DFT results

We ran transition-state theory on ωB97M-V//r2SCAN+rVV10 on Mo(CO)6 adsorbed on dried amorphous SiO2, with strained, exposed Si and 1.4 free OH per nm² (1.45 nm² cell) (remark: not checked against measurements; one patch of a glass that a learned potential made; the slab has a lower form) and found that its Arrhenius activation energy of molecular desorption (250 °C) is 0.60 eV, its log10 of the rate constant of molecular desorption in s⁻¹ (150 °C) is 10.1, its log10 of the rate constant of molecular desorption in s⁻¹ (250 °C) is 11.5, its log10 of the rate constant of molecular desorption in s⁻¹ (350 °C) is 12.4 and its log10 of the rate constant of molecular desorption in s⁻¹ (450 °C) is 13.0. When Ni(dmap)2 + H → Ni(CH₃N(CH₃)CHCH(CH₃)O)(dmap) + H₂ (abstraction, gas phase) (dmap: 1-dimethylamino-2-propoxide) is calculated with PBE0-D3(BJ)//ωB97X-D3(BJ) (remark: the same calculation in ωB97M-V missed its lab check on activation energies; spin-contaminated), the activation enthalpy at 298 K (from separated reactants, doublet path) is 13.0 kJ/mol. We ran LDA on antipolar orthorhombic (Pbca) ZrO2 with Ca on 3.12% of the cation sites and compensating vacancies on 1.56% of the O sites (clamped to the polar phase's (111) plane at -2% biaxial strain, in its own lowest orientation, one quasi-random Zr31CaO63 cell) (remark: not checked against measurements) and found that its energy relative to the polar Pca21 film is -17.6 meV per formula unit. We ran r²SCAN on N diffusion along the (10-11)[1-210] symmetric tilt grain boundary in hcp Ru (remark: this method missed its lab check) and found that its activation energy including any defect formation (along [1-210]) is 0.89 eV, its activation energy including any defect formation (along [10-1-2]) is 1.68 eV, its activation energy in the easiest direction minus the bulk's is -0.11 eV and its activation energy in the easiest direction minus the bulk's, plus the segregation energy is -0.80 eV.